| compound | space group | theory | calculated band gap [eV] |
|---|---|---|---|
| InAl2N3 | Cmc21 | HSEsol | 3.6 |